DFT (r2SCAN) predicts that Cu1 Rh1 Sb2 Sr1 [P4/nmm] has an unscreened plasma energy of the conduction electrons of 4.36 eV, a smallest principal Drude plasma energy ħω_p of 2.82 eV, an energy of the lowest plasmon mode of 14.30 eV, a localised surface plasmon Q factor (−ε1/ε2) for 633 nm light of 0.39, an absorptance averaged over the solar spectrum in the opaque limit of 46 % and a visible light transmittance of a 10 nm film of 57 %.
DFT (r2SCAN) gives Mg2 Pt2 Sc1 [Pmmn] an unscreened plasma energy of the conduction electrons of 4.55 eV, a smallest principal Drude plasma energy ħω_p of 3.75 eV, an energy of the lowest plasmon mode of 8.75 eV, a localised surface plasmon Q factor (−ε1/ε2) for 633 nm light of 0.73, an absorptance averaged over the solar spectrum in the opaque limit of 35 % and a visible light transmittance of a 10 nm film of 40 %.
DFT (r2SCAN) predicts that C2 Nb4 Sb1 Zn1 [P-6m2] has an unscreened plasma energy of the conduction electrons of 3.05 eV, a smallest principal Drude plasma energy ħω_p of 2.95 eV, an energy of the lowest plasmon mode of 18.65 eV, a localised surface plasmon Q factor (−ε1/ε2) for 633 nm light of 0.04, an absorptance averaged over the solar spectrum in the opaque limit of 43 % and a visible light transmittance of a 10 nm film of 23 %.
DFT (r2SCAN) predicts that Pd5 Se1 [Cmmm] has an unscreened plasma energy of the conduction electrons of 4.38 eV, a smallest principal Drude plasma energy ħω_p of 3.95 eV, a localised surface plasmon Q factor (−ε1/ε2) for 633 nm light of 0.52, an absorptance averaged over the solar spectrum in the opaque limit of 33 %, a visible light transmittance of a 10 nm film of 22 % and a width of the photon-energy range with hyperbolic dispersion of 0.00 eV.
DFT (r2SCAN) gives Ca1 Pt2 Sr1 Zn1 [Imm2] an unscreened plasma energy of the conduction electrons of 4.74 eV, a smallest principal Drude plasma energy ħω_p of 3.83 eV, an energy of the lowest plasmon mode of 9.36 eV, a localised surface plasmon Q factor (−ε1/ε2) for 633 nm light of 0.07, an absorptance averaged over the solar spectrum in the opaque limit of 46 % and a visible light transmittance of a 10 nm film of 40 %.
DFT (r2SCAN) predicts that Nb5 Ru6 Zn1 [Cmmm] has an unscreened plasma energy of the conduction electrons of 3.54 eV, a smallest principal Drude plasma energy ħω_p of 3.31 eV, an energy of the lowest plasmon mode of 14.85 eV, an absorptance averaged over the solar spectrum in the opaque limit of 40 %, a visible light transmittance of a 10 nm film of 12 % and a width of the photon-energy range with hyperbolic dispersion of 0.00 eV.
DFT (r2SCAN) gives Ag1 La6 Sn1 [I4/mmm] an unscreened plasma energy of the conduction electrons of 2.51 eV, a smallest principal Drude plasma energy ħω_p of 2.30 eV, an energy of the lowest plasmon mode of 10.64 eV, a localised surface plasmon Q factor (−ε1/ε2) for 633 nm light of 0.42, an absorptance averaged over the solar spectrum in the opaque limit of 34 % and a visible light transmittance of a 10 nm film of 23 %.
DFT (r2SCAN) predicts that Cu4 Ni2 Y3 [C2/m] has an unscreened plasma energy of the conduction electrons of 4.34 eV, a smallest principal Drude plasma energy ħω_p of 3.64 eV, an energy of the lowest plasmon mode of 12.40 eV, a localised surface plasmon Q factor (−ε1/ε2) for 633 nm light of 0.31, an absorptance averaged over the solar spectrum in the opaque limit of 35 % and a visible light transmittance of a 10 nm film of 26 %.
DFT (r2SCAN) gives Ba2 Pd1 Pt2 [Immm] an unscreened plasma energy of the conduction electrons of 2.14 eV, a smallest principal Drude plasma energy ħω_p of 1.53 eV, an energy of the lowest plasmon mode of 21.75 eV, an absorptance averaged over the solar spectrum in the opaque limit of 53 %, a visible light transmittance of a 10 nm film of 36 % and a width of the photon-energy range with hyperbolic dispersion of 0.00 eV.
DFT (r2SCAN) gives Ag1 Al2 La8 [Immm] an unscreened plasma energy of the conduction electrons of 2.52 eV, a smallest principal Drude plasma energy ħω_p of 2.30 eV, an energy of the lowest plasmon mode of 11.14 eV, a localised surface plasmon Q factor (−ε1/ε2) for 633 nm light of 0.49, an absorptance averaged over the solar spectrum in the opaque limit of 32 % and a visible light transmittance of a 10 nm film of 20 %.
DFT (r2SCAN) gives Nb1 Pd9 Sb2 [P4/mmm] an unscreened plasma energy of the conduction electrons of 3.28 eV, a smallest principal Drude plasma energy ħω_p of 2.69 eV, a localised surface plasmon Q factor (−ε1/ε2) for 633 nm light of 0.04, an absorptance averaged over the solar spectrum in the opaque limit of 39 %, a visible light transmittance of a 10 nm film of 17 % and a width of the photon-energy range with hyperbolic dispersion of 0.00 eV.
DFT (r2SCAN) predicts that Hf1 Mg1 Pt2 [Cmcm] has an unscreened plasma energy of the conduction electrons of 5.81 eV, a smallest principal Drude plasma energy ħω_p of 5.71 eV, an energy of the lowest plasmon mode of 13.24 eV, a localised surface plasmon Q factor (−ε1/ε2) for 633 nm light of 1.0, an absorptance averaged over the solar spectrum in the opaque limit of 34 % and a visible light transmittance of a 10 nm film of 47 %.
DFT (r2SCAN) gives Au4 Cu2 Pd3 [C2/m] an unscreened plasma energy of the conduction electrons of 6.03 eV, a smallest principal Drude plasma energy ħω_p of 5.68 eV, a localised surface plasmon Q factor (−ε1/ε2) for 633 nm light of 0.51, an absorptance averaged over the solar spectrum in the opaque limit of 34 %, a visible light transmittance of a 10 nm film of 30 % and a width of the photon-energy range with hyperbolic dispersion of 0.00 eV.
DFT (r2SCAN) predicts that Ga2 Rh5 Y2 Zn1 [P4/mbm] has an unscreened plasma energy of the conduction electrons of 3.86 eV, a smallest principal Drude plasma energy ħω_p of 3.20 eV, an energy of the lowest plasmon mode of 12.31 eV, a localised surface plasmon Q factor (−ε1/ε2) for 633 nm light of 0.22, an absorptance averaged over the solar spectrum in the opaque limit of 43 % and a visible light transmittance of a 10 nm film of 27 %.
DFT (r2SCAN) predicts that C2 Nb1 Ti1 [R-3m] has an unscreened plasma energy of the conduction electrons of 5.91 eV, a smallest principal Drude plasma energy ħω_p of 5.86 eV, an energy of the lowest plasmon mode of 23.16 eV, an absorptance averaged over the solar spectrum in the opaque limit of 49 %, a visible light transmittance of a 10 nm film of 41 % and a width of the photon-energy range with hyperbolic dispersion of 0.00 eV.
DFT (r2SCAN) gives ScAgAu2Al2 [P-3m1] an unscreened plasma energy of the conduction electrons of 5.52 eV, a smallest principal Drude plasma energy ħω_p of 5.42 eV, an energy of the lowest plasmon mode of 12.41 eV, a localised surface plasmon Q factor (−ε1/ε2) for 633 nm light of 0.37, an absorptance averaged over the solar spectrum in the opaque limit of 35 % and a visible light transmittance of a 10 nm film of 30 %.
DFT (r2SCAN) predicts that Y5RuRh2 [Pbam] has an unscreened plasma energy of the conduction electrons of 2.36 eV, a smallest principal Drude plasma energy ħω_p of 2.27 eV, an energy of the lowest plasmon mode of 10.74 eV, an absorptance averaged over the solar spectrum in the opaque limit of 44 %, a visible light transmittance of a 10 nm film of 21 % and a width of the photon-energy range with hyperbolic dispersion of 0.00 eV.
DFT (r2SCAN) predicts that C1 Ga2 N1 V4 [P-3m1] has an unscreened plasma energy of the conduction electrons of 3.69 eV, a smallest principal Drude plasma energy ħω_p of 1.59 eV, an energy of the lowest plasmon mode of 17.80 eV, an absorptance averaged over the solar spectrum in the opaque limit of 46 %, a visible light transmittance of a 10 nm film of 20 % and a width of the photon-energy range with hyperbolic dispersion of 0.00 eV.
DFT (r2SCAN) gives Cu2 Mn1 Sb1 [P4/mmm] an unscreened plasma energy of the conduction electrons of 4.61 eV, a smallest principal Drude plasma energy ħω_p of 4.27 eV, an energy of the lowest plasmon mode of 15.43 eV, an absorptance averaged over the solar spectrum in the opaque limit of 39 %, a visible light transmittance of a 10 nm film of 19 % and a width of the photon-energy range with hyperbolic dispersion of 0.00 eV.
DFT (r2SCAN) gives Sc2CoNi [P4/mmm] an unscreened plasma energy of the conduction electrons of 5.39 eV, a smallest principal Drude plasma energy ħω_p of 4.95 eV, an energy of the lowest plasmon mode of 13.61 eV, an absorptance averaged over the solar spectrum in the opaque limit of 47 %, a visible light transmittance of a 10 nm film of 36 % and a width of the photon-energy range with hyperbolic dispersion of 0.00 eV.
r2SCAN+rVV10 predicts that Pt2Te2Se [R-3m] has an unscreened plasma energy of the conduction electrons of 3.44 eV, a smallest principal Drude plasma energy ħω_p of 2.29 eV, an energy of the lowest plasmon mode of 19.79 eV, a localised surface plasmon Q factor (−ε1/ε2) for 633 nm light of 0.38, an absorptance averaged over the solar spectrum in the opaque limit of 37 % and a visible light transmittance of a 10 nm film of 23 %.
DFT (r2SCAN) gives Au3 Ba2 In4 Pd1 [P-4m2] an unscreened plasma energy of the conduction electrons of 4.26 eV, a smallest principal Drude plasma energy ħω_p of 3.47 eV, an energy of the lowest plasmon mode of 9.85 eV, a localised surface plasmon Q factor (−ε1/ε2) for 633 nm light of 0.96, an absorptance averaged over the solar spectrum in the opaque limit of 34 % and a visible light transmittance of a 10 nm film of 35 %.
DFT (r2SCAN) gives Ga6 Mg2 Sr1 [Immm] an unscreened plasma energy of the conduction electrons of 4.25 eV, a smallest principal Drude plasma energy ħω_p of 3.20 eV, an energy of the lowest plasmon mode of 13.05 eV, an absorptance averaged over the solar spectrum in the opaque limit of 41 %, a visible light transmittance of a 10 nm film of 12 % and a width of the photon-energy range with hyperbolic dispersion of 0.00 eV.
DFT (r2SCAN) predicts that Ga2 Pt3 [P6_3/mmc] has an unscreened plasma energy of the conduction electrons of 2.45 eV, a smallest principal Drude plasma energy ħω_p of 2.37 eV, an energy of the lowest plasmon mode of 13.18 eV, an absorptance averaged over the solar spectrum in the opaque limit of 44 %, a visible light transmittance of a 10 nm film of 18 % and a width of the photon-energy range with hyperbolic dispersion of 0.00 eV.
DFT (r2SCAN) gives La6Al2CO [Fm-3m] an unscreened plasma energy of the conduction electrons of 3.22 eV, an energy of the lowest plasmon mode of 8.98 eV, a localised surface plasmon Q factor (−ε1/ε2) for 633 nm light of 0.41, an absorptance averaged over the solar spectrum in the opaque limit of 45 %, a visible light transmittance of a 10 nm film of 31 % and an average interband ε₂ between 800 and 2500 nm of 23.
DFT (r2SCAN) predicts that Ga8 In3 Zn3 [Immm] has an unscreened plasma energy of the conduction electrons of 6.95 eV, a smallest principal Drude plasma energy ħω_p of 6.31 eV, an energy of the lowest plasmon mode of 12.83 eV, a localised surface plasmon Q factor (−ε1/ε2) for 633 nm light of 1.5, an absorptance averaged over the solar spectrum in the opaque limit of 14 % and a visible light transmittance of a 10 nm film of 9 %.
DFT (r2SCAN) gives Sc1 Zr2 [Cmcm] an unscreened plasma energy of the conduction electrons of 3.10 eV, an energy of the lowest plasmon mode of 8.96 eV, a localised surface plasmon Q factor (−ε1/ε2) for 633 nm light of 0.04, an absorptance averaged over the solar spectrum in the opaque limit of 40 %, a visible light transmittance of a 10 nm film of 18 % and a width of the photon-energy range with hyperbolic dispersion of 0.00 eV.
DFT (r2SCAN) predicts that pentlandite-type Co8RhS8 has an unscreened plasma energy of the conduction electrons of 2.00 eV, an energy of the lowest plasmon mode of 4.74 eV, a photon-energy span of the clear window above the plasmon of 0.00 eV, an absorptance averaged over the solar spectrum in the opaque limit of 44 %, a visible light transmittance of a 10 nm film of 17 % and an average interband ε₂ between 800 and 2500 nm of 33.
DFT (r2SCAN) gives CuGeP2 [I-42d] an unscreened plasma energy of the conduction electrons of 4.41 eV, a smallest principal Drude plasma energy ħω_p of 4.28 eV, an energy of the lowest plasmon mode of 1.93 eV, a photon-energy span of the clear window above the plasmon of 0.00 eV, an absorptance averaged over the solar spectrum in the opaque limit of 52 % and a visible light transmittance of a 10 nm film of 73 %.
DFT (r2SCAN) predicts that Sc1 Y2 Zn1 [Imm2] has an unscreened plasma energy of the conduction electrons of 2.39 eV, a smallest principal Drude plasma energy ħω_p of 1.67 eV, an energy of the lowest plasmon mode of 12.61 eV, an absorptance averaged over the solar spectrum in the opaque limit of 44 %, a visible light transmittance of a 10 nm film of 28 % and a width of the photon-energy range with hyperbolic dispersion of 0.00 eV.
DFT (r2SCAN) gives Al1 Mn1 Pt6 [P4/mmm] an unscreened plasma energy of the conduction electrons of 5.51 eV, a smallest principal Drude plasma energy ħω_p of 5.34 eV, an energy of the lowest plasmon mode of 21.74 eV, a localised surface plasmon Q factor (−ε1/ε2) for 633 nm light of 0.01, an absorptance averaged over the solar spectrum in the opaque limit of 37 % and a visible light transmittance of a 10 nm film of 17 %.
DFT (r2SCAN) predicts that Mg3Cu2Ga4 [C2/m] has an unscreened plasma energy of the conduction electrons of 6.19 eV, a smallest principal Drude plasma energy ħω_p of 5.38 eV, an energy of the lowest plasmon mode of 13.42 eV, a localised surface plasmon Q factor (−ε1/ε2) for 633 nm light of 0.14, an absorptance averaged over the solar spectrum in the opaque limit of 28 % and a visible light transmittance of a 10 nm film of 15 %.